compound & system & functional & remark & IE shift vs. bare film (from bulk E$_{v}$, avg. of both faces) [eV] \\
\hline
unsupported 8-cation-layer HfO$_{2}$ (112) slab cleaved from the tetragonal P42/nmc phase & top and bottom surfaces each with 3 O swapped for as many NH per 36 Å², Miller indices of the 3.6 × 3.6 × 5.2 Å cell & HSE06 on r2SCAN+rVV10 geometries & not checked against measurements; the bare film is only metastable; sensitive to the arrangement of H & -0.79 \\
substrate-free ZrO$_{2}$ film with a thickness of 5 cation layers, cut parallel to the (111) plane of the polar Pca21 crystal & polar axis along c, 4 O per surface replaced by 2 F each, per 46 Å² cell & one-shot HSE06 on r2SCAN+rVV10 orbitals and geometries & not checked against measurements & 1.29 \\
substrate-free Hf$_{0.5}$Zr$_{0.5}$O$_{2}$ film with a thickness of 8 cation layers, cut parallel to the (101) plane of the polar Pca21 crystal & 1:1 replacement of O with NH on both faces, 3 per face per 37 Å² cell, Hf and Zr occupying alternate planes, polar along c & r2SCAN+rVV10 & not checked against measurements; the bare film is only metastable; it may have no barrier to the lower form; sensitive to the arrangement of H; only metastable & -0.84 \\